[DD-RSH-CAM] AlAs, nickel replacing aluminum (remark: this charge state isn't settled): shortest Ni–As separation, defect charge 0 = 2.45 angstrom, displacement of Ni from the lattice site in charge state 0 = 0.12 angstrom, shortest Ni–As separation, defect charge -1 = 2.46 angstrom, displacement of Ni from the lattice site in charge state -1 = 0.10 angstrom